Calculated properties

## Bi at an Ni site in a-Ni50Ta50, mean value over the sites sampled
PBEsol on r²SCAN geometries results
remark: not checked against measurements; a learned potential made the glass; only 2 sites gave a value; sites were chosen for an easy hop of the host's atom
binding energy to a neighbouring Ni vacancy (positive if they attract): 0.69 eV